crystal; symmetry; functional; effective mass of electrons [mₑ]
ordered K0.5Na0.5AuTe; Amm2; r²SCAN+D3(BJ); 0.41
ZnCd2Al3Bi3Te3; Cm; TASK; 0.07
ordered Mg0.5Cd0.5O; R3m; r²SCAN+D3(BJ); 0.25
AuInS2; R-3m; DFT-PBEsol; 0.19
ordered KAuSe1.5S0.5; Amm2; DFT-HSE06; 0.63
PbNb2O6; C2/m; HSEsol; 0.91
ordered Sc0.4In0.4Ga0.2N; R3m; DFT-r2SCAN; 0.51
CsPN2; Fd-3m; TASK; 0.39
LaScAg2F8; I4/mmm; DFT-r2SCAN; 0.61
ordered Mg0.5Cd0.25Zn0.25O; R-3m; LDA (VWN); 0.26
Y2SiMoO8; I-4; r²SCAN+D3(BJ)-ATM; 2.67
BaCaBiF; P4/nmm; BEEF-vdW; 0.76